{"formula": "HfCl4 adsorbed on the chlorine-terminated Si0.5Ge0.5(100) surface with a (2×1) dimer reconstruction and a single Cl on each dimer atom", "case": "undissociated, 0.82 molecules/nm²", "xc": "r2SCAN+rVV10", "remark": "one random arrangement of the alloy", "shortest nonbonded distance from adsorbate Hf to surface Cl [Å]": 3.52, "largest change in Hf-Cl bond length on adsorption [Å]": 0.011}